{"formula": "hexagonal In3Rh2Ti3", "sg": "P-62m", "xc": "r2SCAN meta-GGA", "average volume of titanium atoms by Bader partitioning [Å3]": 10.9, "average volume of rhodium atoms by Bader partitioning [Å3]": 21.4, "average volume of indium atoms by Bader partitioning [Å3]": 21.8}
{"formula": "tetragonal CuPt2ScLa", "sg": "I-4m2", "xc": "r2SCAN meta-GGA", "average volume of lanthanum atoms by Bader partitioning [Å3]": 20.9, "average volume of scandium atoms by Bader partitioning [Å3]": 11.0, "average volume of platinum atoms by Bader partitioning [Å3]": 26.4, "average volume of copper atoms by Bader partitioning [Å3]": 16.6}
{"formula": "rhombohedral Ti8C3ON3", "sg": "R-3m", "xc": "r2SCAN meta-GGA", "average volume of titanium atoms by Bader partitioning [Å3]": 9.0, "average volume of carbon atoms by Bader partitioning [Å3]": 12.7, "average volume of oxygen atoms by Bader partitioning [Å3]": 9.8, "average volume of nitrogen atoms by Bader partitioning [Å3]": 11.7}
{"formula": "MnIr5Ga4", "sg": "P4/mmm", "xc": "r2SCAN meta-GGA", "average volume of manganese atoms by Bader partitioning [Å3]": 9.5, "average volume of iridium atoms by Bader partitioning [Å3]": 18.1, "average volume of gallium atoms by Bader partitioning [Å3]": 9.7}